Calculated properties

TiN(100) (clean surface), reaction MoO2(acac)2 → C10H13MoO6* + H* (by C-H scission, with the H going to the surface's N; MoO2(acac)2 = bis(acetylacetonato)dioxomolybdenum), lateral cell area: 1.78 nm² by r2SCAN+rVV10 → length of the H-N bond created by the reaction, measured in the product 1.02 Å